DFT results

According to r2SCAN, YbMn₂Ge₂ [I4/mmm] has a partial DOS of Yb 5d states at E_F per eV and Yb atom of 0.18, a partial DOS of Yb 4f states at E_F per eV and Yb atom of 0.76, a partial DOS of Mn 3d states at E_F per eV and Mn atom of 0.48, a partial DOS of Ge 4s states at E_F per eV and Ge atom of 0.023 and a partial DOS of Ge 4p states at E_F per eV and Ge atom of 0.15.
According to r2SCAN, LaMgCu₂Al [I4̄m2] has a partial DOS of La 5d states at E_F per eV and La atom of 1.57, a partial DOS of La 4f states at E_F per eV and La atom of 0.14, a partial DOS of Cu 3d states at E_F per eV and Cu atom of 0.14 and a partial DOS of Al 3p states at E_F per eV and Al atom of 1.30.
At the r2SCAN+rVV10 level, Sr₂SnGeTe₅ [Cmc2₁] shows a partial DOS of Te 5p states at E_F per eV and Te atom of 0.13.
According to r2SCAN, Nb₂GaN [P6₃/mmc] has a partial DOS of Nb 4d states at E_F per eV and Nb atom of 0.48, a partial DOS of Ga 4s states at E_F per eV and Ga atom of 0.020, a partial DOS of Ga 4p states at E_F per eV and Ga atom of 0.053 and a partial DOS of N 2p states at E_F per eV and N atom of 0.062.
According to r2SCAN, VAl₁₃ [C2/m] has a partial DOS of V 3d states at E_F per eV and V atom of 1.20 and a partial DOS of Al 3p states at E_F per eV and Al atom of 0.22.
According to r2SCAN, Mn3RhAs4 [P2/m] has a partial DOS of Mn 3d states at E_F per eV and Mn atom of 0.28, a partial DOS of Rh 4d states at E_F per eV and Rh atom of 0.34, a partial DOS of As 4s states at E_F per eV and As atom of 0.032 and a partial DOS of As 4p states at E_F per eV and As atom of 0.31.
At the r2SCAN level, LaNiRhSbP [P4/nmm] shows a partial DOS of La 5d states at E_F per eV and La atom of 0.26, a partial DOS of La 4f states at E_F per eV and La atom of 0.065, a partial DOS of Ni 3d states at E_F per eV and Ni atom of 0.19, a partial DOS of Rh 4d states at E_F per eV and Rh atom of 0.80, a partial DOS of Sb 5s states at E_F per eV and Sb atom of 0.012 and a partial DOS of Sb 5p states at E_F per eV and Sb atom of 0.25.
At the r2SCAN level, SrY₂InO [P4/mmm] shows a partial DOS of Sr 4d states at E_F per eV and Sr atom of 0.34, a partial DOS of Y 4d states at E_F per eV and Y atom of 0.81, a partial DOS of In 5s states at E_F per eV and In atom of 0.003, a partial DOS of In 5p states at E_F per eV and In atom of 0.021 and a partial DOS of O 2p states at E_F per eV and O atom of 0.030.